| Crystal | System | Functional | Remark | Defect effective U parameter centered on charge state +1 [eV] |
|---|---|---|---|---|
| oxygen vacancy (V_O) in the vicinity of the SiO2/GaN(1-100) interface | 4.3 Å into the amorphous SiO2 from interface 2, at a site bonded to 2 Si | HISS | one site in one model; not converged with the cell's size; the same calculation in HSE06 missed its lab check | -1.00 |